DFT results

Calculations on cleavage of the Ti(OH)2–F bond in gas-phase TiF(OH)2 with r2SCAN-D4//ωB97X-D3(BJ) (remark: not checked against measurements) yield a bond strength (BDE, 0 K) of 6.47 eV.

With LDA on r2SCAN+rVV10 geometries, we obtain for the 180° domain wall on (10-10) in wurtzite Al0.667Mg0.222Ta0.111N (the zigzag inversion boundary IDB*, one random arrangement of 216 sites) (remark: not checked against measurements; the walls aren't all flat) an areal energy density of the domain wall of 205 mJ/m² and a mean DW migration barrier, planar wall, per step of 300 mJ/m².

Calculations on the aqueous cleavage of the Si-F bond of Si(SiH3)3-F (a cluster model of silicon after a halogen's etch) by water (helped by NH4⁺) (1 M etchant, +3 explicit H2O, direct reaction, no adduct formed) with r2SCAN-D4/SMD//B3LYP-D4 (remark: this method missed its lab check) yield a G_rel of the reactant complex (RC) at 25 °C, with the infinitely separated reactants set to zero of 28.4 kJ/mol, a ΔG(25 °C) for separated reactants → TS (Si–F cleavage with Si–O formation and 4 H transfers) of 73.7 kJ/mol and a ΔG of the product complex vs. separated reactants (25 °C) of 31.2 kJ/mol.

With DFT (r2SCAN), we obtain for Sc/F co-substituted polar orthorhombic ZrO2, Sc at 12.5% of the cation sublattice and F at 6.25% of the anion sublattice (zero stress, one Zr28Sc4O60F4 SQS supercell, best unconstrained minimum-energy path found for switching 32 f.u.) (remark: not checked against measurements) a barrier height for polarization switching of 48.3 meV per formula unit.

Calculations on the gas-phase reaction Si(NEt2)(OMe)3 → Si(OMe)3 + NEt2 with PBE0-D3(BJ) yield a reactant Si-N distance to the leaving group of 1.698 Å, a total Mayer-Wiberg bond order to the leaving ligand of 0.85, a relaxed bond force constant k_relaxed for the bond that dissociates of 460 N/m, a net Bader charge on the leaving group in the reactant of -0.77 e and a non-ZPE-corrected dissociation energy to fragments in their unrelaxed geometries of 439 kJ/mol.

With transition-state theory on HSE06-D3(BJ)//r2SCAN+rVV10, we obtain for the reaction SiH3CH3(g) → SiH2CH3* + H* (dissociative adsorption) at the two atoms of one dimer (bare Si and bare Si) on clean Si(001)-2×1, with one Ge atom just under the site (2.36 nm² cell) (remark: r2SCAN+rVV10 missed its lab check on barriers) a log₁₀ of the rate of crossing the barrier from the gas, per free site, in s⁻¹, at p = 1 Torr and T = 400 °C of 4.0, a log₁₀ of the rate of crossing the barrier from the gas, per free site, in s⁻¹, at p = 1 Torr and T = 600 °C of 3.6, a log₁₀ of the rate of crossing the barrier from the gas, per free site, in s⁻¹, at p = 1 Torr and T = 800 °C of 3.3, a log₁₀ of the rate of crossing the barrier from the gas, per free site, in s⁻¹, at p = 1 Torr and T = 1000 °C of 3.2, a base-10 logarithm of the rate constant (s⁻¹) at 400 °C, with the adsorbed state as the initial state of 9.6 and a base-10 logarithm of the rate constant (s⁻¹) at 600 °C, with the adsorbed state as the initial state of 10.2.

With DFT (r2SCAN), we obtain for H on the N site (HN) in aluminum nitride (AlN) (charge state -1, 1 unpaired electron, off-center H, resembling a vacancy-interstitial pair) an on-site force constant of H along the softest direction of 3.6 eV/Å², an intermediate principal value of the onsite force-constant tensor Φ_ii of the hydrogen atom of 4.3 eV/Å² and a largest eigenvalue of the on-site force-constant matrix of H of 8.4 eV/Å².

Calculations on In3AgZr5 (P6_3/mcm, hexagonal) (r²SCAN geometry) with PBEsol + Boltzmann transport with a constant mean free path (remark: not checked against measurements) yield a transverse Lorentz-force magnetoresistance Δρ/ρ (mean over three axes, B × MFP = 100 T nm) of 6.1 %, a transverse Lorentz-force magnetoresistance Δρ/ρ (mean over three axes, B × MFP = 1000 T nm) of 110 %, an orbital Δρ_∥/ρ_0 averaged over three axes at Bℓ = 100 T·nm of 3.6 % and an orbital Δρ_∥/ρ_0 averaged over three axes at Bℓ = 1000 T·nm of 46 %.

Calculations on interstitial H (H_i) in zircon-type hafnium silicate (N↑ − N↓ equivalent to 0 μB at q = +1 and 1 μB at q = 0) with hybrid DFT (HSE06) (remark: one charge is never the lowest (negative U); one vibration describes it poorly; such values missed their lab check) yield a S (q = +1, from the q = 0 geometry) of 49, an effective phonon frequency ħΩ for charge state +1 in the +1/0 configuration coordinate diagram of 95 meV, an effective phonon frequency ħΩ for charge state 0 in the +1/0 configuration coordinate diagram of 44 meV and a free-to-bound emission linewidth at 0 K (hole capture in charge state 0) of 0.70 eV.

Calculations on a shorted capacitor of polar (Pca21) Hf0.5Zr0.5O2 (001) between Ti-ended TiN(111) electrodes (8 cation planes thick, ordered alloy, rock-salt TiN strained to fit the film, abrupt single-domain model, polarization counted from cubic fluorite, with 1/2 O added for each outermost cation at its top interface, polarized toward the top interface) with spin-polarized r2SCAN+rVV10 on geometries relaxed without spin (remark: the same calculation in HSE06 missed its lab check) yield an electron Schottky barrier height with polarization pointing away from the interface of 0.85 eV, an electron barrier Φ_e at the interface with positive bound polarization charge of 0.44 eV, a Schottky barrier for holes Φ_Bp (P away from the contact) of 3.76 eV and a Schottky barrier for holes Φ_Bp (P toward the contact) of 4.17 eV.

Calculations on Cl⁺ fragment ion production via e⁻ + ZrFCl → ZrF + Cl⁺ + 2e⁻ in the gas phase with B2GP-PLYP-D3(BJ)//ωB97X-D3(BJ) (remark: not checked against measurements; a ground state's spin is unsure; spin-contaminated) yield an E_th (thermochemical, 0 K) of 18.09 eV.

With r2SCAN+rVV10 with HSE06 band edges, we obtain for In-site Er in zinc blende InP (F-43m) a single stable charge state of the dopant of 0.00 e.

With DFT-PBEsol, we obtain for Hf0.5Zr0.5O2 (polar orthorhombic Pca2₁) doped with Y on 6.25% of the cation sublattice and charge-balanced by vacancies on 1.56% of O sites (epitaxially strained to the (001) plane of the polar phase at +2% biaxial strain, in its own lowest-energy orientation, single Hf15Zr15Y2O63 SQS) (remark: not checked against measurements) an energy difference from the polar Pca2_1 film, E − E_film(Pca2_1) of -13.5 meV per formula unit.

Calculations on Al_N in the TiN(001)/a-Al2O3/TiN(001) stack (1.8 Å from the outermost electrode layer at interface 1, site with 1 Al + 5 Ti nearest neighbours, areal density 8.6×10¹³ cm⁻²) with LAK (remark: one site in one model; the defect moves or rebonds away from this site; unstable Bader basins) yield a q_B(Al), the net Bader charge of 1.13 e.

Calculations on SnRhLu (P-62m, hexagonal) (r²SCAN geometry) with r2SCAN + Boltzmann transport with a constant mean free path (remark: this method missed its lab check) yield a 295 K ordinary Hall coeff. (low field, B along a, − for electrons, + for holes) of 1.10 ×10⁻¹⁰ m³/C, a weak-field ordinary Hall constant at 295 K for a c-axis field (positive if hole-like) of 7.03 ×10⁻¹⁰ m³/C and a direction-averaged ordinary low-field Hall coefficient R_H at 295 K (negative for electrons) of 3.08 ×10⁻¹⁰ m³/C.

Calculations on a shorted capacitor of tetragonal (P4mm) PbTiO3 (001) between Pt(001) electrodes (17 cation planes thick, ending in TiO2, fcc Pt strained to fit the film, abrupt single-domain model, with Hf in place of all the outermost cations at its top interface, polarized away from the top interface, planes counted from the interface that the polarization points away from) with r2SCAN+rVV10 (remark: not checked against measurements) yield an average Bader charge of the cations in cation plane 1 of 2.54 e, an average Bader charge of the cations in cation plane 2 of 1.37 e, an average Bader charge of the cations in cation plane 3 of 2.29 e, an average Bader charge of the cations in cation plane 4 of 1.43 e, an average Bader charge of the cations in cation plane 5 of 2.29 e and an average Bader charge of the cations in cation plane 6 of 1.43 e.

With DD-r2SCAN, we obtain for As on the O site (AsO) in beta-gallium oxide (C2/m, monoclinic) (on O bonded to 4 Ga at 2.01 Å on average, magnetization 0 μB per cell at charge +3 and 1 μB per cell at charge +2, not the lowest-energy form at charge +2) (remark: it has rearranged away from the named sites; one charge is never the lowest (negative U); such values missed their lab check) a vertical optical ionization energy, electron to the conduction band, initial charge state +2 of 3.43 eV.

Calculations on an F atom (bonded to Si of the surface) of reacted SiMe3F (split into C3H9Si (on Si) and F (on Si)) on bare NiSi(010), in the setting Pnma, whose b is the shortest axis (coverage 0.89 per nm²) with r2SCAN ΔSCF on r2SCAN+rVV10 geometries (remark: its lab check passed, but had no case like this; the thin slab distorts; the surface is metastable, as it has a lower form; other products may be lower) yield a F 1s core-level binding energy (CLBE, Fermi-level reference, aligned to one measured peak) of 685.15 eV.

With B2GP-PLYP-D3(BJ)//ωB97X-D3(BJ), we obtain for the gas-phase electron–GaBr3(C2H4) collision process yielding the GaBr2(C2H4)⁺ fragment ion, a neutral Br atom and 2 free electrons (remark: not checked against measurements) an E_th (thermochemical, 0 K) of 10.43 eV.

With PBEsol on r2SCAN geometries, we obtain for Pt on Ni's site at the antiphase boundary on (110) in NiAl (Pm-3m) (with a shift of 1/2[1-11], after sliding sideways from the ideal structure) (remark: not checked against measurements) a segregation energy at the site closest to the fault plane (negative = bound) of -0.219 eV.

Calculations on the reaction HCO* → CO* + H* on Mo/Si-terminated tetragonal MoSi2(110) with harmonic transition-state theory on rev-vdW-DF2 (remark: this method missed its lab check on barriers) yield a base-10 logarithm of the forward reaction rate constant in s⁻¹ at 200 °C of 3.6, a base-10 logarithm of the forward reaction rate constant in s⁻¹ at 300 °C of 5.5, a base-10 logarithm of the forward reaction rate constant in s⁻¹ at 400 °C of 6.8 and a log10 of the site-normalized backward rate constant in s⁻¹ at unit coverages, 300 °C of 0.8.

With ωB97M-V//PBE0-D3(BJ), we obtain for the gas-phase reaction BBr3(NH2Me) → BBr3 + MeNH2 (remark: this method missed its lab check) a ΔH_diss(298 K) of the bond of 138.8 kJ/mol, a Gibbs free energy of reaction at 298 K and 1 bar of 89 kJ/mol, a Gibbs free energy of reaction at 500 K and 1 bar of 55 kJ/mol and a Gibbs free energy of reaction at 700 K and 1 bar of 22 kJ/mol.

Calculations on the gas-phase reaction Si(iPr)4 → Si(iPr)3 + iPr with a collision-limit estimate on PBE0-D3(BJ) (remark: not checked against measurements) yield an upper bound on log10(k∞/s⁻¹) at 200 °C of -13.8, an upper bound on log10(k∞/s⁻¹) at 300 °C of -7.7 and an upper bound on log10(k∞/s⁻¹) at 400 °C of -3.3.

With r2SCAN-D4//ωB97X-D3(BJ), we obtain for the gas-phase dissociative electron attachment e⁻ + Zn(OH)(iPr-amd) → Zn(iPr-amd)⁻ + OH (iPr-amd: N,N'-diisopropylacetamidinato) (remark: not checked against measurements) an E_th (thermochemical, 0 K) of 3.22 eV.

With ωB97M-V//ωB97X-D3(BJ), we obtain for the gas-phase reaction WCl5 + Si(NH2)(OSiH3)3 → W(NH2)Cl4 + SiCl(OSiH3)3 (second reactant: a molecular model of an amino group on oxide; surface modeled: silicon oxynitride) an Eckart κ(T) for the highest transition state at T = 100 °C of 1, an Eckart κ(T) for the highest transition state at T = 200 °C of 1, an Eckart κ(T) for the highest transition state at T = 300 °C of 1 and an Eckart κ(T) for the highest transition state at T = 400 °C of 1.

With r2SCAN-D4//PBE0-D3(BJ), we obtain for the gas-phase reaction MoF3 → MoF2 + F a ΔH_diss(298 K) of the bond of 530.9 kJ/mol.

Calculations on the reaction Si-F + HF → Si-F + HF of one molecule with one Si-F bond in fluorinated silicate glass (SiOF) containing 7 at.% F (Si36F8O68 cell) (at one 1.58 Å bond picked for a low transition state, with the attacked Si bonded to F at 1.58, O at 1.60, O at 1.61 and O at 1.61 Å, and the leaving F to Si at 1.58 Å, the 1st of 2 such) with r2SCAN+rVV10 (remark: not checked against measurements; the glass is a bond-switching model) yield an energy of the molecular precursor state relative to the gas-phase molecule plus the empty glass of -0.48 eV.

With r2SCAN on r2SCAN+rVV10 geometries, we obtain for a Hf atom (in ClHf; bonded to Cl, and to 3 O of the surface) of the adsorbed product of the step O-H* + (O)2HfCl2* → (O)3HfCl* + HCl (earlier: HfCl4 binds at O-H and loses Cl as HCl, then the grafted group loses Cl as HCl to another O-H) on a-SiO2 functionalized with OH at 4.1 groups/nm² (surface coverage 0.69 nm⁻²) (remark: one small patch, and a learned potential made the glass; the surface is metastable, as it has a lower form; the product may have lower forms) a Q_Bader of Hf (ground state) of 2.54 e, a Bader charge on core-ionised Hf, counting the hole's positive charge of 2.67 e and an increase in the adsorbate's Bader electron population with the core hole (an overestimate of the charge transfer) of 0.61.

With r2SCAN+rVV10, we obtain for Cl_S point defect in suspended monolayer 2H-WS2 (remark: such values missed their lab check) an E(+/0) - E_VBM of 1.31 eV, an E_CBM - E(+/0) of 0.66 eV, an absolute (+1/0) transition level (vacuum level = 0) of -4.64 eV, an E(0/-) - E_VBM of 2.16 eV, an E_CBM - E(0/-) of -0.19 eV and an absolute (0/-1) transition level (vacuum level = 0) of -3.79 eV.

With transition-state theory on ωB97M-V//r2SCAN+rVV10, we obtain for the reaction O-H* + MoO2Cl2 → O-MoO2Cl* + HCl at a full inhibitor layer of CF3COOH (bound by CF3COOH + OH* → C2O2F3* + H2O; 3.6 per nm²) on amorphous Al2O3 with 7.2 OH per 100 Å² of surface (at a gas pressure of 10 Pa, in a 1.11 nm² simulation cell) (remark: not checked against measurements; an unconfirmed saddle; one patch of a glass that a learned potential made; the slab has a lower form; with estimated vibrations) an Arrhenius activation energy of the reaction from the adsorbed state at 400 °C of 1.54 eV, a log10 of the rate constant from the adsorbed state in s⁻¹ at 400 °C of 1.7 and a log10 of the reaction probability at 400 °C of -10.4.

Calculations on Mn on the Si site (MnSi) in β-silicon nitride (q = -2, spin state 2S = 5) with hybrid DFT (HSE06) (remark: its small supercell probably lowers the symmetry) yield an on-site force constant of Mn along the softest direction of 14.6 eV/Å², an intermediate principal value of the onsite force-constant tensor Φ_ii of the manganese atom of 16.6 eV/Å² and a largest eigenvalue of the on-site force-constant matrix of Mn of 20.2 eV/Å².

With r2SCAN+rVV10, we obtain for a supported Co_3 cluster on bare θ-TaN(0001), Ta-terminated (minimum-energy configuration found, non-reacted with the surface) (remark: this method missed its lab check; the program warned about an electronic state; the slab's magnetism may be an artefact; its magnetic state differs between methods; the reference is hcp Co, though this method puts fcc lower) an energy per atom relative to the bulk metal of 0.13 eV.